Calculated properties

Formula & Case & Functional & Remark & Result \\
\hline
cleavage of hydrogen from surface-bound AlHF, with AlF and H both staying adsorbed, on NiAl(100) terminated by aluminum & - & RPBE//rev-vdW-DF2 & - & activation barrier from the adsorbed reactant 0.35 eV \\
surface reaction cyclo[C(CH$_3$)(O)CHCCHCH](ads) → cyclo[C(CH$_3$)(O)CHCCCH](ads) + H(ads) on Rh(100) & - & RPBE//rev-vdW-DF2 & - & activation barrier from the adsorbed reactant 0.63 eV \\
Al(CH$_3$)$_2$Cl* → Al(CH$_3$)Cl* + CH$_3$* on Al-terminated Ni$_2$Al$_3$(10$\bar{1}$1) & - & rev-vdW-DF2 & this method missed its lab check & activation barrier from the adsorbed reactant 0.23 eV; energy of the transition state relative to the gas-phase reactant -1.48 eV \\
CH$_3$OH* → CH$_3$O* + H* on acac-precovered Ru(0001) (2.5 acac/nm²) & 1.59 nm² cell, acac: acetylacetonate & optB88-vdW//rev-vdW-DF2 & the same calculation in rev-vdW-DF2 missed its lab check on clean surfaces' barriers & activation barrier from the adsorbed reactant 0.78 eV; reverse activation barrier from the separately adsorbed products 1.31 eV \\
the reaction Hf(CH3NCH2)(N(CH3)2)3* → Hf(N(CH3)2)3* + CH3NCH2* on Si-terminated HfSi(210) (axes b < c < a) & - & optB88-vdW//rev-vdW-DF2 & the same calculation in rev-vdW-DF2 missed its lab check & activation barrier from the adsorbed reactant 0.76 eV \\
the reaction Si2H6* → SiH3SiH2* + H* on Si-terminated tetragonal MoSi2(112) precovered with 2.4 (CH3)3CN per nm² & 1.65 nm² cell & RPBE//rev-vdW-DF2 & the reactant is unbound in this method, so this means little & activation barrier from the adsorbed reactant 1.31 eV \\
the reaction Ti(N(CH3)2)Cl2* → Ti(N(CH3)2)Cl* + Cl* on Si-terminated C49-TiSi2(021) (axes a < c < b) & - & rev-vdW-DF2 & this method missed its lab check & activation barrier from the adsorbed reactant 0.13 eV \\
the reaction Ir(hfac)(CO)2* → Ir(hfac)(CO)* + CO* on Ir(111) precovered with 5.6 CO per nm² & 1.61 nm² cell, hfac: hexafluoroacetylacetonate & r2SCAN+rVV10//rev-vdW-DF2 & the same calculation in rev-vdW-DF2 missed its lab check on clean surfaces' barriers & activation barrier from the adsorbed reactant 0.15 eV; energy of the transition state relative to the gas-phase reactant -2.25 eV; energy of the transition state less that on the clean surface, both relative to the gas 1.08 eV \\
splitting of surface-bound WOCl$_4$ into adsorbed WCl$_4$ and one oxygen adatom on the silicon-terminated (112) face of tetragonal WSi$_2$ precovered with 5.6 iodine atoms per square nanometer & 1.24 nm² of surface per periodic cell & rev-vdW-DF2 & this method missed its lab check on clean surfaces' barriers; the surface itself rearranges; the layer rearranges into a higher form than its reference, and a lower one may exist; the layer has a lower arrangement that the search missed; the barrier may be too high, as the path starts above the reactants' lowest state; may include a further rebuilding of the surface & activation barrier from the adsorbed reactant 1.31 eV \\
MoO$_2$Br–Br bond-breaking step MoO$_2$Br$_2$* → MoO$_2$Br* + Br* on Si-terminated Mo$_3$Si(110) with 3.7 N(CH$_3$)$_2$ nm⁻² preadsorbed & 1.35 nm² of surface per periodic cell & rev-vdW-DF2 & this method missed its lab check on clean surfaces' barriers; the layer rearranges into a higher form than its reference, and a lower one may exist; the barrier may be too high, as the path starts above the reactants' lowest state; the search may have missed a lower arrangement of the layer & activation barrier from the adsorbed reactant 0.85 eV \\
chd(ads) → cyclo[CH$_2$CHCHCHCHCH](ads) + H(ads) on N(CH$_3$)$_2$-precovered Mo(110) (3.6 N(CH$_3$)$_2$ per nm²) & 1.12 nm² cell, chd: 1,3-cyclohexadiene & RPBE//rev-vdW-DF2 & the layer rearranges into a higher form than its reference, and a lower one may exist; the reactant is unbound in this method, so this means little & activation barrier from the adsorbed reactant 0.33 eV \\
the reaction Hf(NH2)(HF)F2* → Hf(NH2)F2* + HF* on Hf/N-terminated HfN(100) & - & r2SCAN+rVV10//rev-vdW-DF2 & the same calculation in rev-vdW-DF2 missed its lab check; freeing the products takes more than this barrier; a reactant or product has no intact minimum & activation barrier from the adsorbed reactant 0.06 eV \\